DFT results

rhombohedral Ba2SBr2 (R-3m, No. 166) / DD-RSH-CAM / calculated lowest direct bandgap: 5.603 eV
cubic CsRbNaYCl6 (F-43m, No. 216) / DFT-HSE06 / calculated lowest direct bandgap: 6.571 eV
Ga2SnTe (I-42d), +1.5% uniaxial strain along [100] / DFT-HSE06 / calculated lowest direct bandgap: 0.539 eV
rhombohedral ordered Hg0.5Mg0.5S (R3m, No. 160) / GW (G₀W₀@PBEsol) / calculated lowest direct bandgap: 1.456 eV